| crystal | space group | case | functional | E_vac − E_CBM [eV] |
|---|---|---|---|---|
| In₂AlP₃ | P3m1 | (112̄0)-oriented surface, film thickness 8.1 Å | DFT-PBE | 4.01 |